Calculated properties

Ba1 Ga1 In3 (Cmcm) by DFT (r2SCAN) -> states at the Fermi level 0.18 per eV per atom
Y4MgAl3 (P4/mmm) by DFT (r2SCAN) -> states at the Fermi level 0.47 per eV per atom